{"compound": "tetragonal Zr2HF", "space_group": "P-4m2, #115", "method": "SevenNet-0 (machine-learned potential)", "remark": "doubtful: the cell and its end members may not have kept one structure", "energy of mixing ΔE_mix (reference states: ZrH and ZrF, both in space group P42/mmc) [meV/atom]": 10.27}